DFT-r2SCAN run on ordered MoS₁.₅Se₀.₅, isolated sheet, uniaxial ε = -0.75% along the shortest lattice translation (remark: doubtful) finished: electron affinity = 4.04 eV
BLYP run on HfSnS₄, isolated sheet finished: electron affinity = 6.07 eV
DFT-PBE run on Sn4SSe7, sheet (remark: doubtful) finished: electron affinity = 5.31 eV
WC run on GaAsP2, sheet, +1.5% uniaxial strain along a shortest lattice vector, other dimensions held (remark: doubtful) finished: electron affinity = 5.36 eV
DFT (LDA) run on MgSn2O3, sheet, +1% uniaxial strain along a shortest lattice vector finished: electron affinity = 2.85 eV
HSE06@PBE run on WMo₃SSe₇, isolated sheet (remark: doubtful) finished: electron affinity = 3.58 eV
PBEsol+D3 run on ordered In₀.₅Ga₀.₅Se, isolated sheet, at the lattice parameters of InGaS₂ (remark: doubtful) finished: electron affinity = 3.77 eV
HSEsol run on AlOCl, isolated sheet finished: electron affinity = 1.55 eV
DFT-HSE06 run on ordered GeS₀.₅Se₀.₅, isolated sheet finished: electron affinity = 3.12 eV
DFT-PBE run on SnSSe, isolated sheet finished: electron affinity = 5.19 eV
DFT-PBEsol run on HSnPO₃, isolated sheet, uniaxially strained in-plane by +1.5%, normal to a shortest lattice vector finished: electron affinity = 2.03 eV
DFT-HSE06 run on SnSiSSe3, sheet (remark: doubtful) finished: electron affinity = 5.44 eV
HSE06@PBE run on In₆Se₅S, isolated sheet (remark: doubtful) finished: electron affinity = 4.22 eV
DFT-r2SCAN run on W₂MoS₃Se₃, isolated sheet, uniaxially strained in-plane by +3.6%, normal to a shortest lattice vector (remark: doubtful) finished: electron affinity = 4.07 eV
DFT-PBEsol run on Bi₃SbSe₆, isolated sheet finished: electron affinity = 5.04 eV
DFT-PBE run on MoSe2, sheet finished: electron affinity = 3.87 eV
PBE0@PBE run on WMoS₃Se, isolated sheet, uniaxially strained in-plane by +1.6%, normal to a shortest lattice vector (remark: doubtful) finished: electron affinity = 3.68 eV
HSE06@PBE run on Bi2Te3, sheet, +1% uniaxial strain along a shortest lattice vector finished: electron affinity = 4.22 eV
HSE06@PBE run on GaS, isolated sheet, uniaxially strained in-plane by +1.5%, normal to a shortest lattice vector, remaining dimensions unchanged finished: electron affinity = 3.51 eV
PBE0@PBE run on Hf₃S₄Se₂, isolated sheet, uniaxially strained in-plane by +1%, normal to a shortest lattice vector finished: electron affinity = 4.34 eV
DFT-PBEsol run on ordered Hf₀.₇₅Zr₀.₂₅Se₂, isolated sheet, uniaxial ε = +1.5% along the shortest lattice translation finished: electron affinity = 5.13 eV
DFT (LDA) run on GeBiInTe₄, isolated sheet, biaxial strain ε_∥ = +1% (remark: doubtful) finished: electron affinity = 4.83 eV
HSE06@PBE run on MoS₂, isolated sheet, biaxial strain ε_∥ = +3.6% finished: electron affinity = 4.49 eV
DFT-PBEsol run on PdTe₂, isolated sheet finished: electron affinity = 3.89 eV
DFT (LDA) run on HfSSe, isolated sheet, uniaxial ε = -1.6% along the shortest lattice translation finished: electron affinity = 5.34 eV
DFT-HSE06 run on BiSbSTe₂, isolated sheet finished: electron affinity = 4.35 eV
DFT-HSE06 run on ordered Bi₂S₁.₅Te₁.₅, isolated sheet, biaxial strain ε_∥ = +2.4% finished: electron affinity = 5.13 eV
HSE06@PBE run on SiP, isolated sheet, biaxial strain ε_∥ = -2% finished: electron affinity = 3.57 eV
DFT-r2SCAN run on GeSSe, isolated sheet, uniaxially strained in-plane by -1.2%, normal to a shortest lattice vector (remark: doubtful) finished: electron affinity = 5.62 eV
DFT-PBE run on ordered Sn₀.₅Ge₀.₅Se₂, isolated sheet, biaxial strain ε_∥ = -1.2% finished: electron affinity = 5.48 eV
DFT-PBE run on In4Te2SeS, sheet, -1.5% uniaxial strain along a shortest lattice vector (remark: doubtful) finished: electron affinity = 4.25 eV
PBE0@PBE run on NbSeSCl₂, isolated sheet, at the lattice parameters of NbSeSBr₂ finished: electron affinity = 2.90 eV